At the DFT (r2SCAN) level, Zn interstitial in a-Ta75Si25 (relaxed from the largest voids, mean over sites) (remark: a learned potential made the glass) shows a Bader charge of Zn at the saddle point of the lowest-barrier hop of -0.65 e, a Bader atomic volume of Zn at the saddle point of the lowest-barrier jump of 14.7 Å³, a Zn magnetic moment at the saddle point of the easiest hop of 0 Bohr magnetons and a dNN(Zn) at the saddle point of the lowest-barrier hop of 2.39 Å.